{"compound": "amorphous As45S34Se21", "method": "r2SCAN+rVV10", "remark": "a learned potential made the glass", "isochoric specific heat capacity from harmonic phonons at 500 K [J/g·K]": 0.396, "isochoric specific heat capacity from harmonic phonons at 600 K [J/g·K]": 0.399}
{"compound": "amorphous Ta80P20", "method": "r²SCAN", "remark": "a learned potential made the glass", "mass density [g cm⁻³]": 14.6}
{"compound": "Si35.3Ba5.3O26.8N32.7 glass", "method": "r2SCAN+rVV10", "remark": "a learned potential made the glass", "mass density [g cm⁻³]": 3.26}
{"compound": "silicon-arsenic-tellurium glass (36 at.% Si, 24 at.% As and 40 at.% Te)", "method": "r2SCAN+rVV10", "remark": "a learned potential made the glass", "isochoric specific heat capacity from harmonic phonons at 500 K [J/g·K]": 0.304, "isochoric specific heat capacity from harmonic phonons at 600 K [J/g·K]": 0.307}